When gaseous MoO2Cl2(NHMe2)⁺ (doublet, in loosely held pieces, cation of: dichloro(dimethylamine)dioxomolybdenum) is calculated with ωB97X-D3(BJ), the Mo Hirshfeld charge is 0.91 e, the min. signed Hirshfeld charge on one O atom is -0.33 e, the maximum Hirshfeld atomic charge q_max(O) is -0.28 e, the charge on each chlorine atom by Hirshfeld partitioning is -0.08 e, the Hirshfeld spin density on Mo is 0.00 and the Hirshfeld spin population ρ_spin of each O is 0.00.
When gaseous Mo(cod)(CO)3⁻ (doublet, anion of: tricarbonyl(1,5-cyclooctadiene)molybdenum) is calculated with ωB97X-D3(BJ), the Mo Hirshfeld charge is 0.26 e, the Hirshfeld charge on the 1,5-cyclooctadiene ligand is -0.51 e, the least positive Hirshfeld partial charge among the CO ligands is -0.27 e, the most positive stockholder (Hirshfeld) charge on a single carbon monoxide ligand is -0.22 e, the Hirshfeld spin density on Mo is 0.32 and the Hirshfeld spin population on the 1,5-cyclooctadiene ligand is 0.34.